crystal, space group, case, functional, remark, result
the gas-phase dissociative electron attachment e⁻ + SnOBr2 → SnOBr⁻ + Br, -, -, r2SCAN-D4//ωB97X-D3(BJ), not checked against measurements, thermochemical threshold energy at 0 K -0.80 eV
zinc blende GaAs, #216, "Ga-site P (PGa), 1×10²⁰ cm⁻³ of defects in the +2 charge state, neglecting phonon-carrier scattering", r2SCAN + T-matrix and Boltzmann transport, this method missed its lab check on dopants that give free carriers; the defect's scattering is probably a little low, mean phonon-defect scattering rate (0.5 THz) 0.0075 ns⁻¹; mean phonon-defect scattering rate (1 THz) 0.13 ns⁻¹; mean phonon-defect scattering rate (1.5 THz) 1.1 ns⁻¹; mean phonon-defect scattering rate (2 THz) 14 ns⁻¹; mean phonon-defect scattering rate (3 THz) 57 ns⁻¹; mean phonon-defect scattering rate (4 THz) 5.0 ns⁻¹
amorphous InGaZnO₄ with a low mass density of 5.24 g cm⁻³, -, "O atom (bonded to 2 In and 1 Zn; 3.29 Å from the defect) at interstitial H (charge -1; as a hydroxyl; nearest metals Zn at 2.5 Å, In at 2.5 Å, In at 2.6 Å, Zn at 2.6 Å and In at 3.6 Å)", r2SCAN, "such values missed their lab check; a learned potential made the glass; metals trap two of the electrons, and in HSE06 such forms are almost never as stable as charge +1; includes a lasting rearrangement of the glass", quadrupole coupling C_Q of ¹⁷O 5.17 MHz; field-gradient asymmetry η 0.21
V_O defect in the interface region of a-HfO₂ on a-InGa₃Zn₂O₈, -, "at a depth of 0.9 Å in amorphous HfO₂ from interface 2, with 2 Hf and 1 Zn nearest neighbors, EF = E_VBM of a-InGa₃Zn₂O₈, relative to molecular O₂", HSE06, one site in one model; not converged with the cell's size; not checked against measurements, formation energy (charge 0) 4.66 eV
an isolated pair of neutral He and Hf atoms, -, "lowest electronic state found, relative to the separate atoms", scalar-relativistic ωB97M-V, not checked against measurements, interaction energy (0.1 Å apart) 8958.9 eV; interaction energy (0.125 Å apart) 6137.0 eV; interaction energy (0.15 Å apart) 4401.5 eV; interaction energy (0.2 Å apart) 2448.7 eV; interaction energy (0.25 Å apart) 1480.1 eV; interaction energy (0.3 Å apart) 960.6 eV
bare β-Si₃N₄ (0001) surface, -, "surface N atom (bonded to N and 2 Si; 0.9 Å below the adsorbate-free surface's top heavy atom) beside adsorbed atomic O, adsorbed at an areal density of 0.67/nm²", PBEsol ΔSCF on r2SCAN+rVV10 geometries, "its lab check passed, but had no case like this; the surface is metastable, as it has a lower form; a bond of the surface opens", "core-level N 1s binding energy (from the vacuum level of the adsorbate-free surface, calibrated to one measured line) 404.17 eV; core-level N 1s binding-energy shift (relative to the substrate's own line) 1.36 eV"
Ru, #194, "compressed along the [21̄1̄0] axis, cell otherwise free to relax", r2SCAN, not checked against measurements; in r2SCAN an instability sets in before the peak, ideal compressive strength (first peak of the true stress) 120.8 GPa; engineering compressive strain at the peak stress 15.3 %; ratio of the ideal strength to the Young's modulus 0.236
gaseous Sn(SiMe3)Cl3⁻, -, "doublet, anion of: trichloro(trimethylsilyl)tin", ωB97X-D3(BJ), -, zero-point energy 3.112 eV
WCl₅* → WCl₄* + Cl* on W(110), -, -, r2SCAN+rVV10//rev-vdW-DF2, the same calculation in rev-vdW-DF2 missed its lab check; it probably has a faster way to split, activation barrier from the adsorbed reactant 0.07 eV; energy of the transition state relative to the gas-phase reactant -6.07 eV
H/Si(111) at a coverage of one H on every top-layer Si atom, -, "etch step (*Si)SiF3 + HF(g) + H2O(g) → *SiH + H2O(g) + SiF4(g) (HF breaking the last Si-Si back bond, with H2O as the proton's relay), computational cell spanning 1.15 nm² in the surface plane", r2SCAN+rVV10, -, Si-F distance at the transition state (a bond that the reaction forms) 1.63 Å; O-H distance at the transition state (a bond that the reaction forms) 0.99 Å; Si-H distance at the transition state (a bond that the reaction forms) 2.18 Å; F-H distance at the transition state (a bond that the reaction breaks) 1.84 Å; O-H distance at the transition state (a bond that the reaction breaks) 1.07 Å; Si-Si distance at the transition state (a bond that the reaction breaks) 2.76 Å
adsorbate-free Ge(100) with buckled Ge-Ge dimers in a p(2×2) arrangement, -, "O atom (bonded to H and C, and to Ge of the surface) of intact adsorbed EtOH, adsorbed at an areal density of 0.78/nm²", PBEsol ΔSCF on r2SCAN+rVV10 geometries, not checked against measurements, core-level O 1s binding-energy shift (relative to O bonded to H and C in gaseous EtOH) -0.07 eV
AlB₂, #191, "(101̄0) single crystal, in-plane transport perpendicular to [1̄21̄0], fully diffuse surface scattering (p = 0)", r2SCAN + a Boltzmann size-effect model, not checked against measurements; its bulk resistivity comes from a calculation that missed its lab check, square-wire resistivity at 295 K (5 nm wide) 17.0 μΩ cm; square-wire resistivity at 295 K (10 nm wide) 10.7 μΩ cm; square-wire resistivity at 295 K (20 nm wide) 7.22 μΩ cm
"substrate-free HfO₂ film 8 cation layers thick, cut parallel to the (110) plane of the monoclinic P21/c crystal", -, H₂O uptake: 2 per 38 Å² per face, one-shot HSE06 on r2SCAN+rVV10 orbitals and geometries, not checked against measurements; sensitive to the arrangement of H; the k-mesh can miss a band edge, ionisation energy (mean of both faces) 6.51 eV; electron affinity (mean of both faces) 0.74 eV; computed band gap (counting any surface states) 5.76 eV
"yttrium–silicon co-doped tetragonal HfO₂ (P42/nmc), on 6.25% and 3.12% of cation sites respectively, with 1.56% of O sites vacant as compensation", -, "relaxed lattice parameters and positions (zero stress), one Hf₂₉Y₂SiO₆₃ SQS, no configurational averaging", r2SCAN, "not checked against measurements; the tetragonal cell is distorted, and is tetragonal only on average; the atoms moved further after the cell was relaxed, which leaves some stress", shortest edge of the pseudocubic cell 5.078 Å; middle edge of the pseudocubic cell 5.078 Å; longest edge of the pseudocubic cell 5.171 Å
gaseous MoEtCl4, -, name: tetrachloro(ethyl)molybdenum, ωB97M-V without VV10//ωB97X-D3(BJ), -, dipole moment 3.38 D
the aqueous cleavage of the Hf-N bond of Hf(OH)3-NHHf(OH)3 (a cluster model of the oxidised surface of a nitride of Hf) by H2O2 (keeping its O-O bond), -, "3 further explicit waters, etchant at 1 mol/L, a path on which the metal first binds the new group", B3LYP-D4/C-PCM, "this method missed its lab check; the metal has fewer neighbors than in many solids, so may react far more easily than its film; the metal may hold too few waters; ωB97M-V's barriers on metals are below measured ones; forms with a further bridge, which can be much lower, were left out", Gibbs energy rise at 25 °C (between the two points that set ωB97M-V's barrier) 52.8 kJ/mol